crystal; space group; system; method; remark; result
PtAl; P2₁3; free-standing (100) slab, 2.93 nm thick,, 24 atomic layers, both faces Al/Pt-terminated and cut 0.92 Å above the next Al/Pt layer, 300 K, current along the more conductive in-plane <100> axis, by projection on atomic spheres; r2SCAN; -; "ballistic conductance projected onto layer 7 from the top (Al + Pt), normalized to the total 2.9 %; ballistic conductance projected onto layer 8 from the top (Al + Pt), normalized to the total 3.0 %; ballistic conductance projected onto layer 9 from the top (Al + Pt), normalized to the total 2.6 %; ballistic conductance projected onto layer 10 from the top (Al + Pt), normalized to the total 2.9 %; ballistic conductance projected onto layer 11 from the top (Al + Pt), normalized to the total 2.8 %; ballistic conductance projected onto layer 12 from the top (Al + Pt), normalized to the total 2.6 %"
gas-phase reaction HfCpCl3 + SiF(OH)(OSiH3)2 → Hf(OSiF(OSiH3)2)CpCl2 + HCl; -; "second reactant: a molecular model of a silanol beside a fluoride; surface modeled: silica"; ωB97X-D3(BJ); -; "S(products) − S(reactants) at 298 K and 1 bar -60.2 J/(mol K); zero-point energy correction to the reaction enthalpy -8.9 kJ mol⁻¹"
GaN(0001) with an overlayer of Al₂SiO₅; -; "O atom (bonded to 2 Si at 1.62 to 1.64 Å with an angle of 145°; 1.1 Å into the amorphous Al2SiO5 from the interface at the N face (000-1) of GaN) in a stack"; PBEsol ΔSCF on HSE06 geometries; "atoms' shifts narrowly missed their lab check; one small model of the interface"; "O 1s binding energy shift relative to the average inside the amorphous Al₂SiO₅ 0.00 eV; initial-state shift ΔE_B of the O 1s level relative to its mean in the interior of the amorphous Al₂SiO₅ 0.17 eV; electronic relaxation contribution to the O 1s BE shift from the average over interior oxygen atoms of the amorphous Al₂SiO₅ -0.17 eV"
Si(111) with one H bonded to every outermost Si atom; -; etch step (*Si)SiF3 + H(g) → *Si• + SiHF3(g) (H• breaking the last Si-Si back bond), 1.15 nm² cell; HSE06-D3(BJ)//r2SCAN+rVV10 with a CCSD(T) cluster correction; "this method missed its lab check on barriers; no saddle was found; semilocal DFT tends to lower or remove radicals' barriers"; effective activation energy E_a,eff (largest uphill climb from any state to a later one, desorption included) 0.21 eV
bare anatase TiO₂(101) slab; -; etch step CH2F2(g) → CH2F (on 1 O and 1 Ti) + F (on 1 Ti) (CH2F2 breaking its C-F bond), 1.16 nm² cell; RPBE//r2SCAN+rVV10; not checked against measurements; "adsorption energy E_ads before reaction (negative = exothermic) 0.05 eV; product energy relative to the separated reactants -0.47 eV"
dissociative (e,2e) reaction of gas-phase OsOF₂ leading to neutral OsOF and the F⁺ ion; -; -; B2GP-PLYP-D3(BJ)//ωB97X-D3(BJ); not checked against measurements; thermochemical reaction threshold ΔE(0 K) 22.14 eV
ZrCp(NMe2)3 adsorbed on TiN(111), with a full layer of O in the places of the next N; -; coverage 0.68 per nm², intact; vdW-DF2; "not checked against measurements; an idealized termination; a bond of the surface opens"; adsorption energy (negative if bound) -2.32 eV
layered hexagonal (held flat) AlN; -; clamped to the wurtzite phase's (0001) plane at -3% biaxial strain; r2SCAN; not checked against measurements; "unit-cell edge length a 3.014 Å; c-axis lattice parameter 4.594 Å"